At the HSE level, the $\mathrm{Va_{Zr}}$–$\mathrm{Va_{O}}$ complex in monoclinic ZrO$_2$ (charge -1, spin 1/2, on the O site with 3 Zr at a mean 2.09 Å, about C1 symmetry, nucleus: Zr with 7 O at 2.05 to 2.27 Å, 4.63 Å from the atom with the most spin) (remark: this charge is never the stable one; the isotropic part is numerically unsure by about 3 MHz; the isotropic part lacks core polarization) shows a zirconium-91 principal hyperfine coupling (smallest in magnitude) of -1.43 MHz, an A(⁹¹Zr) principal value (middle in magnitude) of -1.43 MHz and a ⁹¹Zr hyperfine interaction tensor eigenvalue of greatest magnitude of -3.88 MHz.